Calculated properties

crystal  space group  case  theory  remark  ΔE relative to the ZB phase [meV/atom]
wurtzite ZnO  P63mc  -  DFT (LDA)  doubtful: it includes the strain energy of another functional's geometry  -6.39
gallium monophosphide (GaP)  R-3m  -  DFT-PBE  -  129.2
rock-salt GaAs  Fm-3m  -  DFT-PBE  doubtful: it includes the strain energy of another functional's geometry  329.8
rock-salt CdS  Fm-3m  started as rocksalt  PBEsol+D3(BJ)  -  14.77
ZnSe  Fm-3m  -  rSCAN  doubtful: it includes the strain energy of another functional's geometry  339.7
boron monophosphide (BP)  P-6m2  -  DFT-PBE  doubtful: it includes the strain energy of another functional's geometry  1299